DFT results

Within r²SCAN+rVV10 on rev-vdW-DF2 geometries, an ordered monolayer of the thiol C12H10S (R-SH → RS* + H*, R = biphenyl-4-yl, H* on a surface anion) on clean alpha-Al2O3 (0001) (5.11 molecules/nm², 2 per cell) (remark: not checked against measurements) is found to have an average reaction energy per adsorbate (uncoated surface and gas as reference, negative = favourable) of -2.00 eV.
Within ωB97M-V without VV10//ωB97X-D3(BJ), gaseous GeH(OH) (name: hydrido(hydroxo)germanium) is found to have a dipole moment of 1.55 D.
the reaction Ni(EtCp)2(g) + 3 Al(N(CH3)2)3(g) → NiAl3(s) + 2 cyclo[C(CHCH3)CHCHCHCH](g) + 9 CH3NCH2(g) + 11/2 H2(g) was studied in optB88-vdW//rev-vdW-DF2 (remark: this method missed its lab check, putting depositions too far uphill), where its electronic energy of reaction equals 13.20 eV, its Gibbs free energy of reaction at 200 °C and 1 bar partial pressure of each gas equals 2.40 eV, its Gibbs free energy of reaction at 300 °C and 1 bar partial pressure of each gas equals 0.54 eV and its Gibbs free energy of reaction at 400 °C and 1 bar partial pressure of each gas equals -1.33 eV.
Within PBEsol on r²SCAN geometries, the recoil ejection of H from the surface of H-modified Cu(111) (4.6 H nm⁻² added to the bare surface) (outward normal impulse on an outermost hydrogen atom bound to the surface via 3 copper neighbors, 0.66 nm² simulation cell at 0 K) (remark: the same calculation in r2SCAN missed its lab check on differences between elements' cohesive energies) is found to have a frozen-geometry removal energy E_rem of neutral H of 2.78 eV.
Within ωB97M-V/C-PCM//B3LYP-D4, the aqueous cleavage of the Al-O bond of Al(OH)2(H2O)-OAl(OH)2(H2O) (a cluster model of Al2O3) by H3PO4 (3 further explicit waters, etchant at 1 mol/L, a path on which the metal first binds the new group) (remark: this method missed its lab check; the change with temperature is unreliable; the metal has fewer neighbors than in many solids, so may react far more easily than its film; the metal may hold too few waters; ωB97M-V's barriers on metals are below measured ones; forms with a further bridge, which can be much lower, were left out) is found to have a log10 of the reaction rate per bond in 1/s from the Eyring equation at 80 °C with 1 M etchant of 3.0 and a log10 of the reaction rate per bond in 1/s from the Eyring equation at 160 °C with 1 M etchant of 4.8.
the unimolecular gas-phase decomposition of Hf(NCO)4 to Hf(NCO)3 + NCO was studied in ωB97M-V//ωB97X-D3(BJ) (remark: not checked against measurements), where its bond dissociation energy at 0 K equals 5.53 eV.
a single Mo adatom on Rh(1 ML, pseudomorphic)/Ir(111) was studied in r²SCAN+rVV10 (remark: the program warned about an electronic state; the added element's arrangement is assumed), where its adatom–Rh bond length (shortest) at the lowest-barrier diffusion transition state equals 2.22 Å, its adatom height at the transition state of the easiest hop, relative to the clean surface's outermost atom equals 1.66 Å, its net Bader charge at the saddle point of the lowest-energy hopping path equals 0.71 e and its absolute Hirshfeld spin moment of the adatom at the saddle point of the easiest hop equals 0.00 Bohr magnetons.
The reaction O-H* + HfCp2Cl2 → O-Hf(C5H5)Cl2* + CpH (HfCp2Cl2 = dichlorobis(cyclopentadienyl)hafnium) at a full inhibitor layer of bis(dimethylamino)dimethylsilane (bound by SiMe2(NMe2)2 + H* → SiC4H12N* + C2H7N; 1.7 per nm²) on amorphous HfO2 with 6.7 OH/nm² (A = 1.19 nm², P = 10 Pa) was studied in transition-state theory on ωB97M-V//r²SCAN+rVV10 (remark: not checked against measurements; from a constrained structure, not a true saddle; one patch of a glass that a learned potential made; with estimated vibrations), where its log10 of the surface reaction rate constant relative to the adsorbed state, k in s⁻¹, T = 250 °C equals -11.3.
Within RPBE//rev-vdW-DF2, Ta(NH3)F5* → Ta(NH2)(HF)F4* on the N-terminated ε-TaN(10-11) surface (remark: this method puts whole depositions too far uphill) is found to have a reaction energy for separately adsorbed reactants and products of 1.15 eV.
Within transition-state theory on RPBE-D3(0) on r²SCAN+rVV10 geometries, one helium atom on free-standing single-layer hexagonal BN containing a single nitrogen vacancy (the relaxed defect's two sides differ, and one is called the upper) (remark: not checked against measurements; rough, by a factor of ten or more; no tunnelling) is found to have a log10 of the permeation rate per pore in s⁻¹ from the gas at 1 bar and 25 °C of -56.3 and a log10 of the permeation rate per pore in s⁻¹ from the gas at 1 bar and 400 °C of -21.2.
an O vacancy holding two H in amorphous In-Zn oxide (In:Zn = 2:1) was studied in DD-PBE0 (remark: a learned potential made the glass; not checked against measurements), where its σ of ε(+2/0) over sites equals 0.10 eV and its transition energy E(+2/0), standard deviation over sites, after any downhill jump in each charge state equals 0.17 eV.
a free-standing (111) film of 5 cation layers cut from polar orthorhombic (Pca21) ZrO2 (polar axis c, in-plane lattice relaxed, with areas as cut, bare) was studied in r²SCAN+rVV10 (remark: not checked against measurements), where its average bond distance in metal layer 1 counting from the positively polarised surface equals 2.111 Å, its average bond distance in metal layer 2 counting from the positively polarised surface equals 2.131 Å, its average bond distance in metal layer 3 counting from the positively polarised surface equals 2.133 Å, its average bond distance in metal layer 4 counting from the positively polarised surface equals 2.132 Å and its average bond distance in metal layer 5 counting from the positively polarised surface equals 2.115 Å.
Within r²SCAN-D4/SMD//B3LYP-D4 with no outer waters, the aqueous conversion of H2P2O7²⁻ (singlet, protonated at phosphoryl O ×2) to H2P2O7²⁻ (singlet, closed by a hydrogen bond from an acidic OH to another of its oxygens, protonated at phosphoryl O ×2) (ligand, in any protonation state: pyrophosphate) (remark: not checked against measurements) is found to have a standard ΔG at 25 °C of -15.2 kJ/mol.
An O atom (bonded to 4 Zn; 2.70 Å from the defect) at interstitial H (charge -1; as a hydroxyl; nearest metals Zn at 2.4 Å, Ga at 2.5 Å, Zn at 2.6 Å, Ga at 2.7 Å and Zn at 2.7 Å) in amorphous In-Ga-Zn oxide (In:Ga:Zn = 1:2:1) was studied in r2SCAN (remark: not checked against measurements; a learned potential made the glass; it may ionize in a larger cell; metals trap two of the electrons, and in HSE06 such forms are almost never as stable as charge +1; without the cell's charged background, about 0.2 eV higher per unit of positive charge; with the core hole its sign may differ), where its initial-state O 1s core-level binding energy shift relative to the O average in the defect-free film equals -0.08 eV and its initial-state O 1s core-level shift (CLS) from the same atom's binding energy in the pristine structure equals -0.19 eV.
Ag on Ti's site in rutile TiO2 [P42/mnm] (net spin 1 μB at charge -2 and 0 μB at charge -3) was studied in r²SCAN + one-dimensional multiphonon theory with HSE06 coupling (remark: depends on the cell's size; such values missed their lab check badly, and real capture can be far faster), where its direct non-radiative multiphonon capture cross-section for electrons at 300 K, defect initially in charge state -2 equals 3.5e-16 cm².
Within scalar-relativistic r²SCAN, an isolated pair of neutral Li and Re atoms (lowest electronic state found, spin-unrestricted) is found to have a ⟨S²⟩ at 0.125 Å of 2.00, a ⟨S²⟩ at 0.15 Å of 2.00, a ⟨S²⟩ at 0.2 Å of 2.00, a ⟨S²⟩ at 0.25 Å of 2.00, a ⟨S²⟩ at 0.3 Å of 1.00 and a ⟨S²⟩ at 0.35 Å of 1.00.
Within PBEsol on HSE06 geometries, the H interstitial in low quartz (silica) (charge 0, spin 1/2, about C2 symmetry, nucleus: O with 2 Si at 1.61 Å, 2.72 Å from the atom with the most spin, mean of 2 alike) (remark: this charge is never the stable one) is found to have an isotropic ¹⁷O HFCC of -1.64 MHz, an anisotropic ¹⁷O hyperfine coupling constant b (A∥ = a + 2b) of -1.91 MHz, an electric quadrupole interaction constant eQV_zz/h of O-17 of -5.22 MHz and a spin density integrated over the atom's Voronoi cell of 0.010 electrons.
a Si vacancy with added 2 H near the interface of SiO2 on Si(001) (model 3) (distance from interface 1 into the Si: 3.4 Å) was studied in TASK (remark: one site in one model; shallow levels aren't counted), where its most stable defect charge state with the Fermi energy at the top of the silicon valence band equals 0.00 e and its most stable charge state for a Fermi level at the Si conduction-band edge equals -1 e.
Within ωB97M-V/SMD//B3LYP-D4, the hydrolytic cleavage of Si(OSiH3)2(CH3)-OSiH3 (model cluster for low-k SiOCH) at its Si–O bond with the aid of H2SO4 in aqueous medium (associative reaction path, 1 M etchant as a preformed complex, 3 added explicit waters) (remark: this method missed its lab check) is found to have an electronic energy ΔE of the prereaction complex referenced to the free reactants of -39.6 kJ/mol, an electronic energy ΔE of transition state 1 (2 hydrogen transfers and Si–O bond formation) referenced to the free reactants of 19.0 kJ/mol, a ΔE_elec of the intermediate (adduct) vs. separated reactants of 15.2 kJ/mol, an electronic energy of TS2 (Si-O bond cleavage and H transfer) relative to the separated reactants of 19.2 kJ/mol and an E_elec(PC) rel. to isolated reactants of -26.0 kJ/mol.
Ge at the Hf position in hafnon (hafnium silicate) (in the q = 0 charge state) was studied in r2SCAN, where its Hf Bader charge averaged over 2 atoms located 3.5 Å from the center of the defect equals 2.74 e and its QTAIM charge of a single Si atom 3.6 Å away from the defect centre equals 3.21 e.
Within r2SCAN, an In atom (bonded to 5 O; 3.81 Å from the defect) at interstitial H (charge +1; as a hydroxyl; nearest metals Zn at 2.4 Å, Ga at 2.5 Å, In at 2.6 Å, In at 2.9 Å and Ga at 3.0 Å) in amorphous In-Ga-Zn-O (In:Ga:Zn = 3:2:1) (remark: such values missed their lab check, which had only other elements; a learned potential made the glass) is found to have a QCC C_Q for In-115 of -177 MHz and an electric-field-gradient (EFG) asymmetry η of 0.63.
YZnAl [P63/mmc] (r2SCAN structure) was studied in r²SCAN with spin–orbit coupling, where its vF (Fermi-surface average) equals 5.63 ×10⁵ m/s.
Within rev-vdW-DF2, the reaction AlH(dmap)* → AlH* + dmap* on Al/Ni-terminated NiAl(110) (dmap: 1-dimethylamino-2-propoxide) (remark: this method missed its lab check) is found to have an Ea from the adsorbed reactant of 1.65 eV.
(Al, W)-codoped t-ZrO2 (P42/nmc) with dopants on 6.25% and 3.12% of cation sites, respectively (zero pressure, one Zr29Al2WO64 SQS) was studied in r²SCAN+rVV10 (remark: not checked against measurements; the tetragonal cell is distorted, and is tetragonal only on average), where its minimum pseudocubic lattice parameter equals 5.063 Å, its middle pseudocubic lattice parameter equals 5.070 Å and its pseudocubic long-axis length equals 5.244 Å.
Within transition-state theory on CCSD(T)//PBE0-D3(BJ), the gas-phase reaction W(OMe)6 + H2O → W(OH)(OMe)5 + MeOH (remark: not checked against measurements; the barrier from the reactants' complex may be much higher) is found to have a decadic logarithm of the rate per molecule (s⁻¹) at T = 200 °C with 100 Pa of the co-reactant of -6.2, a decadic logarithm of the rate per molecule (s⁻¹) at T = 300 °C with 100 Pa of the co-reactant of -4.9 and a decadic logarithm of the rate per molecule (s⁻¹) at T = 400 °C with 100 Pa of the co-reactant of -4.0.
A surface Mo atom (bonded to O and 10 Mo, and to C and Zn of the adsorbate; 1.0 Å below the adsorbate-free surface's top heavy atom) beside intact adsorbed ZnEt2 on Mo(110), with half a layer of O in threefold hollows (2×1) (coverage 0.89 per nm²) was studied in r²SCAN ΔSCF on r²SCAN+rVV10 geometries (remark: its lab check passed, but had no case like this; at best metastable, as a reacted form is lower), where its Fermi-referenced Mo 3d5/2 XPS binding energy calibrated to a single measured peak equals 228.19 eV, its Mo 3d5/2 binding energy shift relative to the substrate peak equals 0.29 eV, its initial-state term of ΔEB(Mo 3d5/2) relative to the substrate line equals 0.46 eV and its core-hole screening contribution to the Mo 3d5/2 BE shift relative to the substrate signal equals -0.17 eV.
An ordered monolayer of the alkene C14H12 (Si-H* + R-CH=CH2 → Si-CH2CH2R*, R = biphenyl-4-yl) on hydrogen-terminated silicon (111) surface with a single hydrogen atom on every outermost silicon atom (3.13 molecules/nm², 2 per cell) was studied in r²SCAN+rVV10 on rev-vdW-DF2 geometries (remark: not checked against measurements), where its average reaction energy per adsorbate (uncoated surface and gas as reference, negative = favourable) equals -1.96 eV.
the Σ57 (227)[1-10] symmetric tilt grain boundary in CsCl-type RuAl was studied in r2SCAN (remark: not checked against measurements), where its EGB equals 1.842 J/m^2 and its excess volume per area, ΔV/A equals 0.29 Å.
CH3I adsorbed on Si-terminated NiSi2(111) was studied in r²SCAN+rVV10//rev-vdW-DF2 (remark: the same calculation in rev-vdW-DF2 missed its lab check on binding energies), where its adsorption Gibbs free energy ΔG_ads(T, p) at T = 200 °C and p = 10 Pa, harmonic approximation equals 0.69 eV, its adsorption Gibbs free energy ΔG_ads(T, p) at T = 300 °C and p = 10 Pa, harmonic approximation equals 0.90 eV and its adsorption Gibbs free energy ΔG_ads(T, p) at T = 400 °C and p = 10 Pa, harmonic approximation equals 1.11 eV.
Within scalar-relativistic LDA, the isolated neutral O–Ni diatomic system (lowest-energy electronic solution found, vs. two non-interacting atoms) (remark: not checked against measurements) is found to have a pair interaction energy at an interatomic distance of 0.9 Å of 37.03 eV, a pair interaction energy at an interatomic distance of 1 Å of 18.64 eV, a pair interaction energy at an interatomic distance of 1.1 Å of 7.309 eV, a pair interaction energy at an interatomic distance of 1.2 Å of 0.556 eV, a pair interaction energy at an interatomic distance of 1.3 Å of -3.247 eV and a pair interaction energy at an interatomic distance of 1.4 Å of -5.200 eV.
Within r²SCAN + T-matrix and Boltzmann transport, Zn at the C position in 4H-silicon carbide (4H polytype, C(h) site, q = -1, 1 unpaired electron, no phonon-carrier scattering, defect concentration 1×10²⁰ cm⁻³, directionally averaged) (remark: this method missed its lab check on dopants that give free carriers; the defect's scattering is probably a little low; leaves out scattering by the defect's spin or reorientation; rough, as its electronic state depends on the k-points) is found to have a reduction in lattice thermal conductivity at 300 K of 72 % and a thermal resistivity increment ΔW (300 K) of 6.1 m K/kW.
Zr vacancy in ZrAl [Cmcm] was studied in r2SCAN, where its defect relaxation volume (192-site supercell) equals -5.1 Å^3 and its distance from the vacancy to the nearest Al atom equals 2.71 Å.